Simulation summary

- L21 AlCo$_2$Ta: DFT (PBEsol) calculated band gap 0.00 eV
- Ga$_2$CoMgBa in P4/mmm: DFT (PBEsol) volume 21.1 Å³/atom
- Al$_2$SbAs in Cmmm, (1+1) SL: EV93 extinction coefficient at 193 nm 2.509, long-wavelength refractive index (mean over directions) 3.050
- SnNi$_3$ in P6$_3$/mmc: RPA@r2SCAN formation energy -0.19 eV/atom [experiment: formation enthalpy = -93.8 kJ/mol, or -0.243 eV/atom (LT, 298 K)]
- Nb$_2$S$_3$ in P2$_1$/m: DFT (PBEsol) formation energy -1.21 eV/atom
- Al$_4$PdNiMn$_2$ in Pmmm, (1+1) SL: MACE-MPA-0 (machine-learned potential) volume 13.2 Å³/atom
- ZrSi2 in Cmcm: LAK calculated band gap 0.00 eV [experiment: band gap = 0 eV (metallic, no gap)]
- Sc$_2$LaSi in Cmcm: DFT (PBEsol) volume 24.2 Å³/atom
- LiIr2Si in Fm-3m: DFT-LDA volume 11.8 Å³/atom
- Mn$_2$PdCo in R$\bar{3}$m: r2SCAN meta-GGA magnetic moment 2.47 μB/atom
- dichromium boride in I4/mcm: DFT (PBEsol) formation energy -0.42 eV/atom
- LaYAg2 in Fm-3m: rSCAN density of states within about 0.4 eV of the Fermi level 0.842 states/eV per atom
- GaAuTa$_4$ in I422: MACE-MPA-0 (machine-learned potential) shear modulus (Hill average) 49.54 GPa, Young's modulus (Hill average) 138.6 GPa, elastic constant C11 294.9 GPa, elastic constant C12 214.7 GPa, elastic constant C13 176.9 GPa, elastic constant C33 332.4 GPa
- InCu$_5$ in P$\bar{6}$2m: MACE-MPA-0 (machine-learned potential) formation energy 0.01 eV/atom
- ZrTiTe4 in P2/m: r2SCAN+D3(BJ) volume 28.8 Å³/atom
- YZn2Al2 in P4/nmm: r2SCAN meta-GGA density 4.983 g/cm³, mean distance to the nearest neighbour 2.610 Å, lattice constant a 4.125 Å, lattice constant c 10.72 Å, mean distance from Al to its 4 nearest neighbours 2.522 Å